Computed values

LaY2Co4Pb2 (space group C2/m) / r2SCAN meta-GGA / average nearest-neighbor distance at the 5-coordinate Pb site: 2.709 angstrom